Compound & Case & Theory & Remark & Result \\
\hline
free-standing (110) slab of monoclinic (P21/c) Hf$_{0.5}$Zr$_{0.5}$O$_{2}$ with 8 cation layers & Hf and Zr occupying alternate planes, 2×1 surface unit cell, adsorbate-free & r2SCAN+rVV10 & not checked against measurements & effective coordination number CN_eff for cation plane 1, starting from the termination with the higher vacuum level 5.3; effective coordination number CN_eff for cation plane 2, starting from the termination with the higher vacuum level 6.5; effective coordination number CN_eff for cation plane 3, starting from the termination with the higher vacuum level 6.7; effective coordination number CN_eff for cation plane 4, starting from the termination with the higher vacuum level 6.7; effective coordination number CN_eff for cation plane 5, starting from the termination with the higher vacuum level 6.7; effective coordination number CN_eff for cation plane 6, starting from the termination with the higher vacuum level 6.7 \\
unsupported 8-cation-layer (101) slab cleaved from ferroelectric o-ZrO$_{2}$ (Pca21) & c as polar axis, F⁻ bound to the positive polar surface and F on O sites of the negative one, areal density 1 per 37 Å² each & r2SCAN+rVV10 & not checked against measurements & ECN of cation layer 1 from the P+ surface 5.1; ECN of cation layer 2 from the P+ surface 6.6; ECN of cation layer 3 from the P+ surface 6.8; ECN of cation layer 4 from the P+ surface 6.7; ECN of cation layer 5 from the P+ surface 6.6; ECN of cation layer 6 from the P+ surface 6.7 \\
substrate-free alpha-Al$_{2}$O$_{3}$ film (R-3c corundum) with (10-10) orientation and 12 layers of cations & planes indexed using lattice constants 4.8, 4.8, 13.0 Å, after adsorption of 6 H$_{2}$O on each face of the 62 Å² cell & r2SCAN+rVV10 & not checked against measurements & ECoN in cation layer 1 from the surface (mean of both sides) 5.9; ECoN in cation layer 2 from the surface (mean of both sides) 5.7; ECoN in cation layer 3 from the surface (mean of both sides) 5.8; ECoN in cation layer 4 from the surface (mean of both sides) 5.8; ECoN in cation layer 5 from the surface (mean of both sides) 5.8; ECoN in cation layer 6 from the surface (mean of both sides) 5.8 \\
free-standing (110)-cut membrane of rutile-structured TiO$_{2}$ (P42/mnm) comprising 4 cationic layers & (2×1) cell, 2 HF(ads)/38 Å² on each side & r2SCAN+rVV10 & not checked against measurements & ECoN in cation layer 1 from the surface (mean of both sides) 5.7; ECoN in cation layer 2 from the surface (mean of both sides) 5.8 \\
unsupported 7-cation-layer (101) slab cleaved from ferroelectric o-HfO$_{2}$ (Pca21) & bare slab, polar direction along c & r2SCAN+rVV10 & not checked against measurements; it may have no barrier to the lower form; only metastable & ECN of cation layer 1 from the P+ surface 5.3; ECN of cation layer 2 from the P+ surface 6.6; ECN of cation layer 3 from the P+ surface 6.7; ECN of cation layer 4 from the P+ surface 6.6; ECN of cation layer 5 from the P+ surface 6.6; ECN of cation layer 6 from the P+ surface 6.1 \\